First-principles data

hexagonal-diamond germanium, +2.4% biaxial strain parallel to (11-20), zero out-of-plane strain by AM05 → lowest q = 0 optical phonon frequency ν<sub>opt</sub> (minus sign if imaginary) 56.96 cm⁻¹
ordered Sn<sub>0.5</sub>Ge<sub>0.5</sub>O (P4/nmm, #129) by rev-vdW-DF2 → lowest q = 0 optical phonon frequency ν<sub>opt</sub> (minus sign if imaginary) -192.5 cm⁻¹
BaCu<sub>3</sub>O<sub>4</sub> (Cmmm, #65), +1% equibiaxial strain in (010) by PET-OMat-S (machine-learned potential) → lowest q = 0 optical phonon frequency ν<sub>opt</sub> (minus sign if imaginary) 95.06 cm⁻¹
BaAuO<sub>2</sub> (P6<sub>3</sub>/mmc, #194), [0001], [11-20] shear strain component = +3.38% by HISS (remark: doubtful: the run may have ended in a false, metastable or unconverged electronic or spin state) → lowest q = 0 optical phonon frequency ν<sub>opt</sub> (minus sign if imaginary) -628.3 cm⁻¹
ordered Hf<sub>0.5</sub>Ti<sub>0.5</sub>Se<sub>2</sub> (P2/m, #10), -2% equibiaxial strain in (100) by r²SCAN+D3(BJ) → lowest q = 0 optical phonon frequency ν<sub>opt</sub> (minus sign if imaginary) -54.08 cm⁻¹
Cd4ZnS3Te2 (R3m) by Stillinger-Weber (force field) → lowest q = 0 optical phonon frequency ν<sub>opt</sub> (minus sign if imaginary) 37.62 cm⁻¹
Mg<sub>2</sub>Rh (C2/c, #15) by hybrid DFT (HSE06) → lowest q = 0 optical phonon frequency ν<sub>opt</sub> (minus sign if imaginary) 74.31 cm⁻¹
FrPtF<sub>6</sub> (R-3m, #166) by DFT (PBEsol) → lowest q = 0 optical phonon frequency ν<sub>opt</sub> (minus sign if imaginary) 39.26 cm⁻¹
Ca<sub>2</sub>ZnO<sub>3</sub> (C2/m, #12) by DFT (PBEsol) → lowest q = 0 optical phonon frequency ν<sub>opt</sub> (minus sign if imaginary) 91.67 cm⁻¹
Ag<sub>2</sub>NiAl<sub>3</sub> (P4/mmm, #123) by optB88-vdW → lowest q = 0 optical phonon frequency ν<sub>opt</sub> (minus sign if imaginary) 51.45 cm⁻¹
BaZnAsH (P4/nmm, #129) by hybrid DFT (HSE06) → lowest q = 0 optical phonon frequency ν<sub>opt</sub> (minus sign if imaginary) 70.34 cm⁻¹
MgHf<sub>2</sub>O<sub>5</sub> (Cmcm, #63) by PET-OMat-S+D3(BJ) (machine-learned potential) → lowest q = 0 optical phonon frequency ν<sub>opt</sub> (minus sign if imaginary) 65.06 cm⁻¹, average lattice thermal conductivity at 300 K 9.626 W/m·K, average lattice thermal conductivity of the isotopically pure crystal at 300 K 9.660 W/m·K
PdPbBr<sub>6</sub> (R-3m, #166) by DFT (PBEsol) → lowest q = 0 optical phonon frequency ν<sub>opt</sub> (minus sign if imaginary) -41.81 cm⁻¹
Cd<sub>3</sub>Sn<sub>3</sub>S<sub>4</sub>Se<sub>2</sub> (P3m1, #156), at the lattice parameters of Pb<sub>3</sub>Sn<sub>3</sub>S<sub>4</sub>Se<sub>2</sub> by DFT (r2SCAN) (remark: doubtful: the cells may differ in a second way, such as a distortion that only some of them made, so their differences needn't come from the stated change) → lowest q = 0 optical phonon frequency ν<sub>opt</sub> (minus sign if imaginary) -33.72 cm⁻¹
LiBaScP<sub>2</sub> (I-4m2, #119) by DFT (PBEsol) → lowest q = 0 optical phonon frequency ν<sub>opt</sub> (minus sign if imaginary) 75.38 cm⁻¹
CdGa<sub>2</sub>GeAs<sub>4</sub> (I-42m, #121) by MACE-MPA-0 (machine-learned potential) → lowest q = 0 optical phonon frequency ν<sub>opt</sub> (minus sign if imaginary) 51.00 cm⁻¹
Mg2CdHgZn2Te6 (P2) by PET-OMat-S (machine-learned potential) → lowest q = 0 optical phonon frequency ν<sub>opt</sub> (minus sign if imaginary) 11.47 cm⁻¹
ordered GaP<sub>0.4</sub>As<sub>0.6</sub> (I-4m2, #119), at the lattice parameters of In<sub>5</sub>P<sub>2</sub>As<sub>3</sub> by DFT (PBEsol) → lowest q = 0 optical phonon frequency ν<sub>opt</sub> (minus sign if imaginary) 56.09 cm⁻¹
ZrVMo (P3m1) by hybrid DFT (HSE06) → lowest q = 0 optical phonon frequency ν<sub>opt</sub> (minus sign if imaginary) 171.6 cm⁻¹
L1₂-ordered Pt<sub>3</sub>Ag, -0.8% uniaxial strain parallel to [001] by PET-OMat-S (machine-learned potential) → lowest q = 0 optical phonon frequency ν<sub>opt</sub> (minus sign if imaginary) 109.0 cm⁻¹
Hf2Ti2CN3 (P4mm) by hybrid DFT (HSE06) → lowest q = 0 optical phonon frequency ν<sub>opt</sub> (minus sign if imaginary) 116.1 cm⁻¹
ordered Mg<sub>3</sub>Al<sub>0.5</sub>In<sub>0.5</sub> (P4/mmm, #123) by PET-OMat-S (machine-learned potential) → lowest q = 0 optical phonon frequency ν<sub>opt</sub> (minus sign if imaginary) 86.63 cm⁻¹
In4AlGaP4Sb2 (P1) by DFT (PBEsol) → lowest q = 0 optical phonon frequency ν<sub>opt</sub> (minus sign if imaginary) 44.07 cm⁻¹
MgGeP2 (I-42d), +1% biaxial strain in the (100) plane by DFT (r2SCAN) → lowest q = 0 optical phonon frequency ν<sub>opt</sub> (minus sign if imaginary) 115.1 cm⁻¹